DFT results

Q: What does r2SCAN+U+rVV10 give for Na₃Ni₂TaO₆ (C2/m)?
A: The bulk modulus B0 is 125 GPa.

Task: estimate the r2SCAN+rVV10 result for Ba4Ge2O (P21/m).
Answer: density ρ 4.98 g/cm³, E_hull (compound itself excluded from the hull) 120 meV/atom, cohesive energy (E_coh) 4.05 eV per atom and density of states at the Fermi level 0.17 per eV per atom

Task: estimate the r2SCAN meta-GGA result for NiAu31Tl15PbSb4P28 (Pm).
Answer: density ρ 9.98 g/cm³, E_hull (compound itself excluded from the hull) 23 meV/atom, cohesive energy (E_coh) 3.29 eV per atom and density of states at the Fermi level 0.25 per eV per atom

Task: estimate the r2SCAN meta-GGA result for Ta₄GaC₂ (Cmcm).
Answer: volume 13.7 Å3/atom

Task: estimate the r2SCAN+rVV10 result for CsReO₄ (Pbcn).
Answer: E_f -2.04 eV per atom
In the lab, CsReO4 (Pnma) shows a formation enthalpy of -1076 kJ/mol (298 K).

Q: What does r2SCAN meta-GGA give for Y12Co35AlB24 (Cmmm)?
A: The shear modulus G is 137 GPa and the modulus of elasticity is 335 GPa.

Q: What does r2SCAN meta-GGA give for Zr₅Al₆C₉ (R-3m)?
A: The magnetic moment per atom is 0.00 μ_B/atom.

Q: What does r2SCAN+rVV10 give for Zn₄GeTe₅ (I-4)?
A: The magnetic moment per atom is 0.00 μ_B/atom.

Q: What does DFT-LDA give for Pd₂₉Se₄ (P4mm)?
A: The density ρ is 10.99 g/cm³, the E_hull (compound itself excluded from the hull) is 29 meV/atom and the density of states at the Fermi level is 1.70 per eV per atom.

Q: What does r2SCAN meta-GGA give for Ta₄AlC₃ MAX phase (10-12)?
A: The electron work function is 3.80 eV.

Task: estimate the r2SCAN+rVV10 result for Sr₁₄Sn₃As₁₂ (R3).
Answer: shear modulus G 27 GPa and modulus of elasticity 66 GPa

Q: What does r2SCAN meta-GGA give for ZrGe₂ (Cmmm)?
A: The density ρ is 7.12 g/cm³, the E_hull (compound itself excluded from the hull) is 81 meV/atom, the cohesive energy (E_coh) is 5.03 eV per atom and the density of states at the Fermi level is 0.25 per eV per atom.

Task: estimate the the study of adsorption in the RPA (on RPBE's orbitals and structures) result for α-MoSi₂ (001) (I4/mmm) (sites: 2).
Answer: RPA energy of atop CO relative to its most stable non-atop site 0.03 eV

Task: estimate the r2SCAN+rVV10 result for Cs6Sc8O15 (C2/m).
Answer: E_f -3.09 eV per atom

Q: What does r2SCAN meta-GGA give for Fe5Co6Al (Immm)?
A: The shear modulus G is 122 GPa and the modulus of elasticity is 304 GPa.

Q: What does HSE06 hybrid DFT give for Ba₇SiO₄(BO₃)₃Br (P6₃mc)?
A: The computed minimum direct band gap is 6.07 eV.

Task: estimate the HSE06 hybrid DFT result for ThHfO₄ (P-4m2).
Answer: computed bandgap 4.82 eV

Task: estimate the r2SCANh result for Rb₄La₄Ta₆ReSbO₂₈ (P1).
Answer: computed bandgap 1.71 eV

Task: estimate the r2SCAN meta-GGA result for YRh3Be (Pm-3m).
Answer: magnetic moment per atom 0.00 μ_B/atom

Q: What does r2SCAN+rVV10 give for wurtzite HgS (P63mc)?
A: The density ρ is 7.54 g/cm³, the E_hull (compound itself excluded from the hull) is 44 meV/atom, the cohesive energy (E_coh) is 2.11 eV per atom and the density of states at the Fermi level is 0.00 per eV per atom.
Experimentally, HgS (cinnabar, P3121) has a density of 8.09 g/cm³. Experimentally, HgS (phase not stated) has a cohesive energy of 2.064 eV per atom (enthalpy of atomisation at 298.15 K).

Task: estimate the r2SCAN+rVV10 result for K₃BiO (001) (Cm) (remark: may be polar).
Answer: surface formation energy 0.31 J/m²

Q: What does DFT (PBEsol) give for RhZnAl (110) (I4mm)?
A: The surface formation energy is 1.36 J/m².

Task: estimate the r2SCAN meta-GGA result for H at an interstitial site in Sc₃Zr₂Pt₃ (P6₃/mcm).
Answer: single-atom hydrogen binding energy in the host 1.10 eV, V(host + one H atom) − V(host) -0.8 Å^3 and difference in total cell magnetic moment (with minus without one interstitial H atom) 0.00 μB

Task: estimate the HSE06 hybrid DFT result for Zr₂Ru₄PbSn (P4/mmm).
Answer: computed bandgap 0.32 eV